Calculated properties

Within GGA-PBEsol, a neutral Mn-on-Nb antisite defect (MnNb) (site 4 of 5) in MnWNb14 (P4/mmm) (32-site supercell, all Δμ = 0 relative to the elemental phases) is found to have an E_f of 0.03 eV. Within GGA-PBEsol, a neutral Ti vacancy (site 1 of 2) in Ti3ZnO (Cmcm) (30-atom cell, from the pure elements) is found to have an E_f of 2.44 eV.